[r2SCAN] Pb₃Sn₃S₂Se₄ (P3̄m1, no. 164), (101̄0)-oriented surface, 10.9 Å thick film: ionization energy = 4.7 eV
[HSE06] MgMnBi₂S₄Cl₂ (C2/m, no. 12), (010)-oriented surface, 3.8 Å thick film (remark: not the ground state): ionization energy = 6.5 eV
[PBEsol] Ga₃N₂P (C2, no. 5), (100)-oriented surface, 10.1 Å thick film: ionization energy = 5.6 eV
[WC] Si (P2₁/m, no. 11), (110)-oriented surface, 9.7 Å film with H-terminated surfaces: ionization energy = 4.7 eV
[LDA] Sn2O3 (R-3), sheet, 2 layers: ionization energy = 5.4 eV
[r2SCAN] BaNiGe (Cmce, no. 64), (001)-oriented surface, 3.9 Å thick film: ionization energy = 4.3 eV
[r2SCAN] Ca2SnSe4 (Pbam), (010) surface, 17.5 Å film: ionization energy = 5.4 eV
[r2SCAN] Cs₂ThI₆ (P3̄m1, no. 164), (101̄0)-oriented surface, 21.7 Å thick film: ionization energy = 5.8 eV
[LDA] La₂PbI₂ (P3̄m1, no. 164), isolated sheet, layer number N = 1: ionization energy = 4.7 eV
[HSE06] SnInS₂Br (P2₁/m, no. 11), isolated sheet, 2-layer: ionization energy = 6.7 eV
[rev-vdW-DF2] Ga2SeS (R3m), sheet, 3 layers (remark: doubtful): ionization energy = 6.0 eV
[HSE06] Sr2LuBiO6 (P21/c), (010) surface, 8.9 Å film: ionization energy = 6.5 eV
[r2SCAN] RbGeSbBr6 (P312), (11-20) surface, 3.6 Å film: ionization energy = 6.2 eV
[r2SCAN] pseudobrookite Sc₂TiO₅, (010)-oriented surface, 10.2 Å thick film: ionization energy = 7.1 eV
[PBEsol] BeP₂ (C2/c, no. 15), (001)-oriented surface, 11.2 Å thick film: ionization energy = 4.4 eV
[PBEsol] NaP, (001)-oriented slab, ~10 Å thick, outermost Na replaced by K: ionization energy = 1.7 eV
[SCAN] Bi3Sb3S4Te5 (P1), sheet, 1 layer (remark: doubtful): ionization energy = 5.3 eV
[TASK] AlTiTaO₆ (P4₂nm, no. 102), (100)-oriented surface, 9.2 Å thick film: ionization energy = 8.2 eV
[N12-SX] TeP₂O₆F₂ (P3̄, no. 147), isolated sheet, layer number N = 1: ionization energy = 8.2 eV
[vdW-DF3-opt1] Cs₂SnZn₂Te₄ (C2/m, no. 12), (010)-oriented surface, 4.5 Å thick film: ionization energy = 4.4 eV
[LDA] Na2TlPS4 (I-42m), (100) surface, 7.0 Å film: ionization energy = 5.7 eV
[HSEsol] W₂MoS₄Te₂, neutral Te antisite on the S site (site 4 of 4) in a sheet, supercell size: 27 atoms (remark: doubtful): ionization energy = 5.2 eV
[HSEsol] ScSbSe2Te, neutral Se vacancy (next to 2 Sb and 1 Sc) in a sheet, 30-atom cell (remark: doubtful): ionization energy = 4.6 eV
[HSE12s] BeZnS₂ (Pmn2₁, no. 31), (010)-oriented surface, 14.5 Å thick film: ionization energy = 6.7 eV
[LDA] LiO₂Cl, isolated sheet: ionization energy = 4.7 eV
[HSE06] ordered InP₀.₂₅Sb₀.₇₅ (R3m, no. 160), (112̄0)-oriented surface, 11.2 Å thick film: ionization energy = 5.0 eV
[sX-LDA] Fr₂NaAlCl₆ (Fm3̄m, no. 225), (110)-oriented surface, 10.9 Å thick film: ionization energy = 7.4 eV
[PBEsol+D3(BJ)] K₂NaGaAs₂, (010)-oriented slab, ~7 Å thick, outermost K replaced by Rb: ionization energy = 1.9 eV
[vdW-DF3-opt1] Cd₂HgS₂Te (I4̄m2, no. 119), (100)-oriented surface, 8.6 Å thick film: ionization energy = 5.5 eV
[PBEsol] MgLaNO (Pca21), (100) surface, 11.4 Å film: ionization energy = 3.6 eV
[HSE06] In3As2Sb (Cmc21), (110) surface, 8.6 Å film: ionization energy = 5.3 eV
[HSE06+D3] Cu₂SnBr₆ (R3̄, no. 148), isolated sheet, 2-layer: ionization energy = 6.8 eV